ZrWMoS6 (Cm), sheet, 2 layers
functional: LDA
electron affinity: 6.10 eV

HgCdSeTe (Pmc2_1), (010) face, 7.7 Å film
functional: PBEsol
electron affinity: 4.18 eV